First-principles data

r²SCAN gives La₈FePd₂ (C2/m) a 5d orbital population per La atom (occupied states) of 2.2, a centroid of the occupied La 5d PDOS (EF = 0) of -1.25 eV, a 4f orbital population per La atom (occupied states) of 0.1, a centroid of the occupied La 4f PDOS (EF = 0) of -1.28 eV, a 3d orbital population per Fe atom (occupied states) of 7.0 and a centroid of the occupied Fe 3d PDOS (EF = 0) of -1.54 eV.

r²SCAN+rVV10 predicts that Ba2Sr2Bi2S (I4/mmm) has an effective mass of holes in the a–b plane of 1.4 mₑ and a hole effective mass along the c axis of 0.28 mₑ.

r²SCAN predicts that Rb2Mg2HF5 (P4/mmm) has an EFG Vzz (Rb) of 0.46 ×10²¹ V/m², a ηQ(Rb) of 0.15, a size of the Rb NMR quadrupolar coupling CQ of 1.47 MHz, a highest-frequency Rb NQR line of 0.737 MHz, an EFG Vzz (H) of 0.46 ×10²¹ V/m² and a ηQ(H) of 0.00.

r²SCAN predicts that FeRuPtGa (F-43m) has a D(EF) of 0.37 per eV per atom.

r²SCAN+U predicts that CsFeMoF₆ (Imma) has a magnetic polarization J of 0.22 T.

r²SCAN gives Sc₄Zr₅ (I4/mmm) a number of electrons outside the atoms per formula unit of 0.09.

r²SCAN predicts that CsK₂Mg₂F₇ (I4/mmm) has a ΔEf of -3.42 eV per atom.

r²SCAN gives CaPdO3 (Cmcm) a formation energy relative to the convex hull of 8 meV/atom, an atomization energy per atom of 4.62 eV per atom and a theoretical density of 5.76 g/cm3.

r²SCAN gives SrSn₃O₄ (P6̄2c) an electron effective mass of 0.62 mₑ.

HSE06 gives RbTa3O6(SeO3)2 (P-3m1) a theoretical minimum direct band gap of 4.18 eV, a theoretical band-gap energy (incl. SOC) of 4.11 eV and a theoretical direct band gap with SOC of 4.11 eV.

r²SCAN predicts that KLi₃Pa₄O₁₂ (Im3̄) has a volume per atom of 13.8 Å³ per atom.

r²SCAN+U gives NaCa₃MgFeSi₄O₁₄ (P1) a volume per atom of 12.8 Å³ per atom.

r²SCAN+rVV10 gives RbTl₂ErBr₆ (R3) a shortest Er–Br distance of 2.75 Å, a shortest Tl–Br distance of 3.25 Å and a shortest Rb–Br distance of 3.27 Å.

r²SCAN predicts that Mg₃TiPt₂ (Fd3̄m) has a CIE 1976 lightness of 82, an a* of -2, a CIELAB yellow-blue coordinate b* of 2 and a CIELAB chroma C* of 3.

r²SCAN gives NbV6Mo12 (P-1) a D(EF) of 0.54 per eV per atom.

r²SCAN gives La₂Au₂Zn (C2/m) a spectral reflectance R(λ) at 450 nm of 52 %, a spectral reflectance R(λ) at 550 nm of 59 %, a spectral reflectance R(λ) at 633 nm of 65 % and a spectral reflectance R(λ) at 650 nm of 66 %.